Computed values

AgBiOTe (No. 129), (100) facet, thickness t = 8.1 Å
functional: LDA
ionization potential: 4.28 eV

Al3As4Ga3P2 (No. 156), titanium-on-gallium substitution (TiGa) (site 3 of 3), sublattice concentration 1/9
functional: PBEsol
remark: doubtful
net spin moment of the cell: 1 μB